First-principles data

r2SCAN run on Ti2Mn2RuIrSi2 [P-4m2] finished: net spin moment = 0.12 μ_B/atom
r2SCAN run on Ba4AmO5 [I4] finished: net spin moment = 0.00 μ_B/atom